Computed values

Mg3ZnO4 in Pmm2 | PBEsol | longest O bond length in the first coordination shell 2.116 Å
YScAl2O6 in P21/c, at 2.5 GPa | PBEsol | longest O bond length in the first coordination shell 1.868 Å | change in cell volume -1.667 %
SrRuO3 in Pnma, -1% uniaxial strain along [001] | PBEsol | longest O bond length in the first coordination shell 1.984 Å | mean strain normal to the load axis 0.386 %
Cr3SiO8 in Pmmm | PBE | longest O bond length in the first coordination shell 1.977 Å